First-principles data

NpGa2 (P6/mmm)
functional: DFT (r2SCAN)
atomic volume: 21.7 Å^3/atom

cubic vacancy-ordered double perovskite Rb₂SnI₆
functional: HSEsol
E_f: -0.96 eV/atom